Simulation summary

According to r²SCAN, BYF (BaY2F8) (I-42m, #121) has a DOS effective mass md* of the conduction band of 0.56 m_0, a conduction-band effective DOS at room temperature of 1.1e+19 cm⁻³, an energy offset of the second conduction band from the first of 1.06 eV, a mdh* of 36 m_0, an effective density of states in the valence band at room temperature of 5.5e+21 cm⁻³ and a VB1–VB2 splitting of 0.00 eV. According to r2SCAN+rVV10, NaTlCdCl6 (P-31c, #163) has a DOS effective mass md* of the conduction band of 0.80 m_0, a conduction-band effective DOS at room temperature of 1.8e+19 cm⁻³, an energy offset of the second conduction band from the first of 0.18 eV, a mh of 9.9 m_0, a mdh* of 20 m_0 and an effective density of states in the valence band at room temperature of 2.3e+21 cm⁻³. According to r²SCAN, PmSnSbO6 (P-31c, #163) has a DOS effective mass md* of the conduction band of 0.40 m_0, a conduction-band effective DOS at room temperature of 6.2e+18 cm⁻³, an energy offset of the second conduction band from the first of 1.14 eV, a mh of 5.7 m_0, a mdh* of 13 m_0 and an effective density of states in the valence band at room temperature of 1.2e+21 cm⁻³. At the r²SCAN level, CsSb2F7 (C2/c) shows a DOS effective mass md* of the conduction band of 1.8 m_0, a conduction-band effective DOS at room temperature of 6.3e+19 cm⁻³, an energy offset of the second conduction band from the first of 0.68 eV, a mh of 3.3 m_0, a mdh* of 3.0 m_0 and an effective density of states in the valence band at room temperature of 1.3e+20 cm⁻³. At the r2SCAN+U level, V4(P4O13)(PO4)(P2O7) (P-1, #2) shows a DOS effective mass md* of the conduction band of 10 m_0, a conduction-band effective DOS at room temperature of 8.2e+20 cm⁻³, an energy offset of the next same-spin conduction band of 0.09 eV, a separation between the spin-up and spin-down conduction band minima of 1.15 eV, a mh of 44 m_0 and a mdh* of 8.7 m_0. According to r2SCAN+rVV10, Rb2MgBr4 (P2_1/m, #11) has a DOS effective mass md* of the conduction band of 0.37 m_0, a conduction-band effective DOS at room temperature of 5.6e+18 cm⁻³, an energy offset of the second conduction band from the first of 1.74 eV, a mh of 1.4 m_0, a mdh* of 7.0 m_0 and an effective density of states in the valence band at room temperature of 4.6e+20 cm⁻³. According to r2SCAN+U, KMgUCl6 (P-31c) has a DOS effective mass md* of the conduction band of 10 m_0, a conduction-band effective DOS at room temperature of 7.9e+20 cm⁻³, an energy offset of the next same-spin conduction band of 0.00 eV, a separation between the spin-up and spin-down conduction band minima of 0.41 eV, a mdh* of 39 m_0 and an effective density of states in the valence band at room temperature of 6.2e+21 cm⁻³. At the r2SCAN+rVV10 level, Sr4GeS5 (I4, #79) shows a DOS effective mass md* of the conduction band of 0.62 m_0, a conduction-band effective DOS at room temperature of 1.2e+19 cm⁻³, an energy offset of the second conduction band from the first of 0.45 eV, a mh of 2.0 m_0, a mdh* of 6.1 m_0 and an effective density of states in the valence band at room temperature of 3.8e+20 cm⁻³. At the r2SCAN+rVV10 level, Ag2AlSbSe4 (P1, #1) shows a DOS effective mass md* of the conduction band of 0.92 m_0, a conduction-band effective DOS at room temperature of 2.2e+19 cm⁻³, an energy offset of the second conduction band from the first of 0.66 eV, a mh of 0.87 m_0, a mdh* of 1.5 m_0 and an effective density of states in the valence band at room temperature of 4.5e+19 cm⁻³. According to r²SCAN, orthorhombic lithium superoxide has a DOS effective mass md* of the conduction band of 8.9 m_0, a conduction-band effective DOS at room temperature of 6.7e+20 cm⁻³, an energy offset of the next same-spin conduction band of 0.00 eV, a mh of 2.5 m_0, a mdh* of 3.0 m_0 and an effective density of states in the valence band at room temperature of 1.3e+20 cm⁻³. At the r2SCAN+rVV10 level, GaC5NH5I3 (P-1, #2) shows a DOS effective mass md* of the conduction band of 9.8 m_0, a conduction-band effective DOS at room temperature of 7.7e+20 cm⁻³, an energy offset of the second conduction band from the first of 0.03 eV, a mh of 7.7 m_0, a mdh* of 10 m_0 and an effective density of states in the valence band at room temperature of 8.2e+20 cm⁻³. At the r2SCAN+rVV10 level, Ca2PI (R-3m) shows a DOS effective mass md* of the conduction band of 1.1 m_0, a conduction-band effective DOS at room temperature of 3.1e+19 cm⁻³, an energy offset of the second conduction band from the first of 1.35 eV, a mh of 1.9 m_0, a mdh* of 2.8 m_0 and an effective density of states in the valence band at room temperature of 1.2e+20 cm⁻³. According to r2SCAN+rVV10, C22H12F8N6NiO2 (P-1, #2) has a DOS effective mass md* of the conduction band of 12 m_0, a conduction-band effective DOS at room temperature of 9.9e+20 cm⁻³, an energy offset of the second conduction band from the first of 0.07 eV, a mh of 9.5 m_0, a mdh* of 9.9 m_0 and an effective density of states in the valence band at room temperature of 7.8e+20 cm⁻³. At the r2SCAN+rVV10 level, NpI4Cl (I4/m, #87) shows a DOS effective mass md* of the conduction band of 4.3 m_0, a conduction-band effective DOS at room temperature of 2.2e+20 cm⁻³, an energy offset of the next same-spin conduction band of 0.05 eV, a mh of 5.3 m_0, a mdh* of 4.9 m_0 and an effective density of states in the valence band at room temperature of 2.7e+20 cm⁻³. According to r2SCAN+rVV10, C12H12BrPS (P-1, #2) has a DOS effective mass md* of the conduction band of 5.6 m_0, a conduction-band effective DOS at room temperature of 3.3e+20 cm⁻³, an energy offset of the second conduction band from the first of 0.15 eV, a mh of 8.2 m_0, a mdh* of 7.3 m_0 and an effective density of states in the valence band at room temperature of 4.9e+20 cm⁻³. At the r2SCAN+rVV10 level, ordered CsI0.375Br0.625 (R-3m, #166) shows a DOS effective mass md* of the conduction band of 0.37 m_0, a conduction-band effective DOS at room temperature of 5.7e+18 cm⁻³, an energy offset of the second conduction band from the first of 0.33 eV, a mh of 6.8 m_0, a mdh* of 8.4 m_0 and an effective density of states in the valence band at room temperature of 6.1e+20 cm⁻³.